Within DFT (r2SCAN), the 10 non-hydroxyl O atoms (those within 4 Å of the defect) at interstitial H (charge -1; as a hydroxyl; nearest metals Ga at 2.4 Å, Zn at 2.5 Å, In at 2.5 Å, Zn at 3.0 Å and In at 3.0 Å) in low-density amorphous InGaZnO4 (4.75 g/cm³) (remark: not checked against measurements; a learned potential made the glass; it may ionize in a larger cell; metals trap two of the electrons, and in HSE06 such forms are almost never as stable as charge +1; without the cell's charged background, about 0.2 eV higher per unit of positive charge) is found to have an average initial-state O 1s BE shift vs. the same atoms in the defect-free cell of -0.01 eV.